CaGd2Te4 (P2/m) by r2SCAN+rVV10 (remark: the magnetic order is undecided) => site magnetic moment (max.) 7.03 μB, magnetization 0.00 T, E(lowest non-FM order) − E(FM) -1 meV per magnetic atom
NaNdFeWO6 (P21) by r2SCAN+U (remark: 4f moments left out) => site magnetic moment (max.) 3.42 μB, magnetization 0.00 T, E(lowest non-FM order) − E(FM) -5 meV per magnetic atom
Fe3NiP2 (Pmc2_1) by DFT (r2SCAN) (remark: the magnetic order is undecided) => site magnetic moment (max.) 2.47 μB, magnetization 0.73 T, abs(P(EF)) 60 %, E(lowest non-FM order) − E(FM) 2 meV per magnetic atom
Fe5B2 (Cmmm) by DFT (r2SCAN) => site magnetic moment (max.) 2.84 μB, magnetization 2.09 T, abs(P(EF)) 9 %, E(lowest non-FM order) − E(FM) 32 meV per magnetic atom
Sr3FeSi2O8 (Pmc2_1) by r2SCAN+U => site magnetic moment (max.) 3.39 μB, magnetization 0.00 T, E(lowest non-FM order) − E(FM) -1 meV per magnetic atom
Fe2SiO4 olivine by r2SCANh => site magnetic moment (max.) 3.47 μB, magnetization 0.00 T, E(lowest non-FM order) − E(FM) -18 meV per magnetic atom; vs expt.: ordered moment 4 μB (for Fe, 4.2 K, Fe II site)
NaLa6OsI12 (R-3) by hybrid DFT (HSE06) => site magnetic moment (max.) 0.20 μB, magnetization 0.00 T, E(lowest non-FM order) − E(FM) -2 meV per magnetic atom
V3Ni (Pm-3n) by DFT (r2SCAN) => site magnetic moment (max.) 0.45 μB, magnetization 0.00 T, abs(P(EF)) 0.00 %, E(lowest non-FM order) − E(FM) -7 meV per magnetic atom
Cu5V2O10 (P-1) by r2SCAN+U => site magnetic moment (max.) 0.68 μB, magnetization 0.00 T, E(lowest non-FM order) − E(FM) -20 meV per magnetic atom
LiNb8O10 (I4_1/amd) by r2SCANh => site magnetic moment (max.) 0.21 μB, magnetization 0.00 T
YScSb (P4/nmm) by r2SCAN+rVV10 (remark: the magnetic order is undecided) => site magnetic moment (max.) 0.29 μB, magnetization 0.05 T, abs(P(EF)) 24 %, E(lowest non-FM order) − E(FM) 1 meV per magnetic atom
Ni11NbO8(BO3)4 (C2/c) by r2SCAN+U (remark: the magnetic order is undecided) => site magnetic moment (max.) 1.70 μB, magnetization 0.03 T, E(lowest non-FM order) − E(FM) -4 meV per magnetic atom